r²SCAN + spin-orbit coupling predicts that negative charge carriers (e⁻) in MgPtF6 in R-3, #148 (remark: The electrons are so heavy that they may hop rather than move in bands, which the calculation assumes) has a thermopower at 900 K for a doping level of 1e+18 cm⁻³ of -863 μV K⁻¹, a thermopower at 900 K for a doping level of 1e+19 cm⁻³ of -665 μV K⁻¹, a thermopower at 900 K for a doping level of 1e+20 cm⁻³ of -466 μV K⁻¹ and a thermopower at 900 K for a doping level of 1e+21 cm⁻³ of -267 μV K⁻¹.
r²SCAN + spin-orbit coupling gives negative charge carriers (e⁻) in laurite (RuS2) (remark: The undoped crystal's own electrons and holes change the coefficient by 10 μV/K or more up to 10¹⁸ per cm³ at 900 K, and the second set's often at heavier doping and lower temperature too. Those values hang on the gap, and on giving electrons and holes the same relaxation time. r2SCAN usually makes a gap too narrow. HSE06 gives these bands a gap of 1.72 eV) a thermopower at 900 K for a doping level of 1e+18 cm⁻³ of -389 μV K⁻¹, a thermopower at 900 K for a doping level of 1e+19 cm⁻³ of -312 μV K⁻¹ and a thermopower at 900 K for a doping level of 1e+20 cm⁻³ of -139 μV K⁻¹.